Simulation summary

| Compound | Space group | System | Functional | Remark | Result | expt. |
|---|---|---|---|---|---|---|
| TaMo3ReS10 | - | sheet | r2SCAN | - | electron affinity 4.84 eV | - |
| Ge3Cl8 | P2_1/c | - | HSE06 | doubtful: it includes the strain energy of another functional's geometry | formation energy -0.73 eV/atom | - |
| Pd2Ni | C2/m | (001) surface, 11.6 Å film | HSE06 | - | density of states within about 0.2 eV of the Fermi level 0.291 states/eV per atom; spin polarisation near the Fermi level -29.97 %; largest spin moment on one atom 1.433 μB | - |
| Sc6Se5 | C2/m | - | HSE06 | - | density of states within about 0.4 eV of the Fermi level 0.482 states/eV per atom | - |
| WSTe | Cm | neutral antisite Te on the S sublattice (site 4 of 4), simulation box of 24 atoms | HSE06 | - | calculated widest gap near the Fermi level 1.114 eV; calculated gap between filled and empty levels 1.114 eV | - |
| Al5Ir4Nb | P4/mmm | - | LDA | - | density of states within about 0.4 eV of the Fermi level 0.296 states/eV per atom | - |
| Mo5W2Ta | P4_2/mmc | - | HISS | - | density of states within about 0.4 eV of the Fermi level 0.340 states/eV per atom | - |
| ordered Ta0.5Nb0.5C(11-20) surface | R3m | thickness t = 7.7 Å | r²SCAN+SOC | - | density of states within about 0.2 eV of the Fermi level 0.407 states/eV per atom | - |
| RhIr2Fe(100) surface | I-4m2 | thickness t = 7.5 Å | PBEsol | - | surface energy 3.03 J/m2 | - |
| ScTi5N6 | C2/m | - | HSE06 | - | density of states within about 0.4 eV of the Fermi level 0.310 states/eV per atom | - |
| MoW2Ta3(100) surface | P2/m | thickness t = 8.4 Å | PBEsol | - | surface energy 3.50 J/m2 | - |
| AuHf3N | Pm-3m | - | optB86b-vdW | - | volume 16.8 Å³/atom | - |
| Tl2Ag2USe4 | C2/m | - | PBEsol+SOC | - | net magnetic moment 0.18 μB/atom | - |
| W2ZrO8 | P-3m1 | 2D sheet, 2L | HSE06+D3(BJ) | - | electron affinity 5.23 eV | - |
| Y4SnPTe2 | P2/m | neutral Y-on-Sn antisite, 32-atom cell | r²SCAN+SOC | - | density of states within about 0.4 eV of the Fermi level 0.406 states/eV per atom | - |
| GaTiF5 | C2/c | neutral Ga vacancy defect, simulation box of 28 atoms | HSE06 | - | calculated widest gap near the Fermi level 2.992 eV; calculated gap between filled and empty levels 1.962 eV; net spin moment of the cell 1 μB; largest spin moment on one atom 0.231 μB | - |
| Ni4MgP2(10-11) surface | R-3m | thickness t = 9.7 Å | r2SCAN | - | calculated band gap 0.00 eV | - |
| La2RhPtP2 | P-6m2 | (11-20) surface, 4.1 Å film | GAM | - | work function 3.50 eV | - |
| GaAuMg2Se4 | I-42m | - | HSE06 | - | lattice constant a 5.956 Å; lattice constant c 11.44 Å; density 5.167 g/cm³; mean distance to the nearest neighbour 2.483 Å; shortest distance between two atoms 2.418 Å | - |
| GaPt8 | I4/mmm | Pt-site Ir (next to 2 Ga and 10 Pt), 1 of 24 replaced | TASK | - | density of states within about 0.4 eV of the Fermi level 0.883 states/eV per atom | - |
| perovskite InBiO3(010) surface | Pna2_1 | thickness t = 11.3 Å | PBEsol | - | ionization energy 5.67 eV | - |
| Ca3Cu2O4Br2 | I4/mmm | sheet, 1 layer | r²SCAN+D3(BJ)-ATM | - | cleavage energy 0.26 J/m2 | - |
| rutile VO2 | P4_2/mnm | - | r2SCAN | - | lattice constant a 4.545 Å; lattice constant c 2.836 Å | a = 4.54 Å (rutile, X-ray diffraction) |
| Ti2WO6 | P-31m | - | PBEsol | - | transverse speed of sound in a polycrystal 4.238 km/s; elastic Debye temperature 646.0 K | - |